Computed values

## Nb6Ga2C in I4/mmm
GGA-PBEsol results
theoretical density: 8.227 g/cm³
average nearest-neighbor distance: 2.292 Å
lattice constant a: 6.226 Å
cell length c: 7.383 Å
average distance from the Nb site to the atoms in its nearest-neighbour shell: 2.133 Å